First-principles data

YSc5N6 (P2/m) was studied in PET-OMAD-S (machine-learned potential), where its incompressibility equals 194 GPa. Within SevenNet-0 (machine-learned potential), SnZnTeSe (R3m) is found to have an incompressibility of 40 GPa. wurtzite gallium(III) nitride (in the AlN lattice) was studied in PW91, where its incompressibility equals 322 GPa. As measured, unstrained GaN (P63mc) has a bulk modulus of 180 GPa. Within LDA, Cr (Im-3m) is found to have an incompressibility of 306 GPa. Experimentally, it has a bulk modulus of 160.2 GPa. Within rigid-ion Morse (force field), Mg3Zn2O5 (R-3m) is found to have an incompressibility of 177 GPa. Within PET-OMat-S+D3(BJ) (machine-learned potential), ordered GaP0.5As0.5 (P3m1) (in the In2PAs lattice) is found to have an incompressibility of 19 GPa. RuFe3C4 (R3) was studied in PET-OMat-S (machine-learned potential), where its incompressibility equals 200 GPa. Within GGA-PBEsol, ordered Sn0.5Si0.5C (P3m1) is found to have an incompressibility of 170 GPa. ordered Cd0.5Hg0.5Se0.25Te0.75 (Pmm2) was studied in Stillinger-Weber (force field), where its incompressibility equals 45 GPa. Within SevenNet-0 (machine-learned potential), Hg6S5Se (P3m1) is found to have an incompressibility of 46 GPa. Within MACE-MPA-0 (machine-learned potential), ordered Sc0.25Ga0.25Al0.5N (Pm) is found to have an incompressibility of 161 GPa. Within PET-OMat-S (machine-learned potential), RhNiAl2 (P4/mmm) is found to have an incompressibility of 172 GPa.